Computed values

Calculations on Sr2(SO4)2·H2O [P31, No. 144] with r2SCAN yield a density ρ of 3.30 g/cc, an energy above the lowest-energy combination of other phases of 14 meV atom⁻¹ and an E_coh of 4.78 eV per atom.
In experiments on Sm2S3 (Pnma), the density is 5.87 g/cm³ (type A). Calculations on α-Sm2S3 [Pnma] with r2SCAN yield a density ρ of 5.75 g/cc and an energy above the lowest-energy combination of other phases of -45 meV atom⁻¹.
As measured, TiO2 (rutile, P42/mnm) has a density of 4.26 g/cm³ (specific gravity). With r2SCAN+U, we obtain for the titanium oxide TiO2 [I4/mmm, No. 139] a density ρ of 3.71 g/cc and an energy above the lowest-energy combination of other phases of 53 meV atom⁻¹.
With r2SCAN+rVV10, we obtain for (SF6)(F2) [R-3, No. 148] a density ρ of 2.64 g/cc, an energy above the lowest-energy combination of other phases of 10 meV atom⁻¹ and an E_coh of 2.67 eV per atom.
Calculations on Si5C5H2 [P-3m1, No. 164] with r2SCAN+rVV10 yield a density ρ of 2.74 g/cc, an energy above the lowest-energy combination of other phases of 27 meV atom⁻¹ and an E_coh of 5.88 eV per atom.
With r2SCAN, we obtain for Cm3O [P6322, No. 182] a density ρ of 13.06 g/cc, an energy above the lowest-energy combination of other phases of 93 meV atom⁻¹, an E_coh of 4.91 eV per atom and a DOS at the Fermi level of 0.77 per eV per atom.
With r2SCAN, we obtain for the lithium lanthanum aluminum selenide LiLa6Al3Se14 [P3, No. 143] a density ρ of 5.40 g/cc, an energy above the lowest-energy combination of other phases of -2 meV atom⁻¹ and an E_coh of 4.88 eV per atom.
With r2SCAN+rVV10, we obtain for LiRh8CuIn10 intermetallic [P4/m, No. 83] a density ρ of 10.33 g/cc, an energy above the lowest-energy combination of other phases of 48 meV atom⁻¹, an E_coh of 4.39 eV per atom and a DOS at the Fermi level of 0.46 per eV per atom.
Calculations on the cesium aluminum sulfide CsAlS2 [C2/c, No. 15] with r2SCAN yield a density ρ of 2.97 g/cc, an energy above the lowest-energy combination of other phases of -80 meV atom⁻¹ and an E_coh of 4.10 eV per atom.
With r2SCAN, we obtain for Na3V(SO4)3 [R3c, No. 161] a density ρ of 2.91 g/cc, an energy above the lowest-energy combination of other phases of 11 meV atom⁻¹ and an E_coh of 4.58 eV per atom.
With r2SCAN+rVV10, we obtain for the sodium vanadium selenide Na3VSe4 [R3c, No. 161] a density ρ of 3.74 g/cc, an energy above the lowest-energy combination of other phases of -8 meV atom⁻¹ and an E_coh of 3.47 eV per atom.
With r2SCAN, we obtain for the nickel iridium silicide NiIr3Si4 [R3, No. 146] (spin-unpolarized) a density ρ of 12.12 g/cc, an E_coh of 6.13 eV per atom and a DOS at the Fermi level of 0.276 per eV per atom.
Calculations on the sodium lithium platinum arsenide Na4Li2PtAs4 [P4/mnc, No. 128] with r2SCAN+rVV10 yield a density ρ of 4.98 g/cc, an energy above the lowest-energy combination of other phases of 155 meV atom⁻¹ and an E_coh of 2.86 eV per atom.
Calculations on Sc2Ge3Br [Cmcm] with r2SCAN+rVV10 yield a density ρ of 5.37 g/cc, an energy above the lowest-energy combination of other phases of 53 meV atom⁻¹, an E_coh of 4.58 eV per atom and a DOS at the Fermi level of 0.29 per eV per atom.
Calculations on TlTm3V4O16 [P-4m2] with r2SCAN yield a density ρ of 6.30 g/cc and an energy above the lowest-energy combination of other phases of 14 meV atom⁻¹.
In the lab, Cu2ZnSiTe4 (I-42m) shows a density of 5.77 g/cm³ (stannite, 300 K, X-ray). With PBEsol, we obtain for stannite Cu2ZnSiTe4 [I-42m, No. 121] a density ρ of 5.84 g/cc and an energy above the lowest-energy combination of other phases of 10 meV atom⁻¹.